Simulation summary

amorphous InGaZnO4 (cooled at 270 K/ps), O atom (bonded to 1 In, 1 Ga and 1 Zn at 1.84 to 2.08 Å), defect-free, quenched sample 6
functional: r2SCAN meta-GGA
remark: such values missed their lab check; a learned potential made the glass
¹⁷O QCC (C_Q): 4.36 MHz
EFG asymmetry parameter η: 0.33